r²SCAN gives Ca2NiSn3 [Cm] a Bader partial charge averaged over Ca sites of 1.35 e, a Bader partial charge averaged over Ni sites of -0.72 e and a Bader partial charge averaged over Sn sites of -0.66 e. r2SCAN+rVV10 gives SiAs [R-3m] a Bader partial charge averaged over Si sites of 0.90 e and a Bader partial charge averaged over As sites of -0.90 e.